r2SCAN with half a core hole predicts that an O atom (neighbours Ga at 1.83 Å (which has 4 O), Ga at 1.85 Å (4 O), Zn at 1.96 Å (4 O)) in amorphous Ga-Zn-O with Ga:Zn = 2:1 (defect-free, quenched sample 8, 1 eV broadening, energy scale calibrated to ZnO's measured peak) (remark: such values missed their lab check; a learned potential made the glass) has a X-ray absorption onset E_onset at the O K edge (0.25 Mb criterion) of 532.52 eV, a spectral centroid Ec of the oxygen K-edge absorption in the range 528 to 548 eV of 539.27 eV, an energy position of peak 1 of 2 in the O K-edge X-ray absorption near-edge structure of 536.0 eV and an energy position of oxygen K-edge XANES peak 2 of 2 of 538.0 eV.
r2SCAN with half a core hole predicts that an O atom (of a hydroxyl; neighbours Ga at 1.96 Å (which has 4 O), Zn at 2.04 Å (5 O), In at 2.52 Å (6 O); H at 0.984 Å; 0.98 Å from the defect) at interstitial H (charge +1; as a hydroxyl; nearest metals Ga at 2.4 Å, Zn at 2.5 Å, In at 2.9 Å, Zn at 2.9 Å and Zn at 3.0 Å) in low-density amorphous InGaZnO₄ (5.24 g/cm³) (1 eV broadening, energy scale calibrated to ZnO's measured peak) (remark: such values missed their lab check; a learned potential made the glass; includes a lasting rearrangement of the glass) has a X-ray absorption onset E_onset at the O K edge (0.25 Mb criterion) of 534.01 eV, a spectral centroid Ec of the oxygen K-edge absorption in the range 528 to 548 eV of 540.11 eV and a photon energy hν of the single maximum in the O K-edge photoabsorption cross-section of 539.7 eV.